DFT results

HISS gives an As dangling bond (backed by one Al, one Ga and one In) with added NH2 near the interface of Al2O3 on As-terminated In0.5Ga0.5As(001) (1.1 Å into the In0.5Ga0.5As from interface 1, the upper As-terminated (001) face of In0.5Ga0.5As against Al2O3) (remark: one site in one model; shallow levels aren't counted; a lower structure may be missing; the passivant also bonds to other atoms) a q (E_VBM ≤ EF ≤ E_CBM, In₀.₅Ga₀.₅As) of 0.00 e.